Within r2SCAN+rVV10, rhombohedral BaHfAs2 [#166] is found to have a formation energy of -1.29 eV per atom.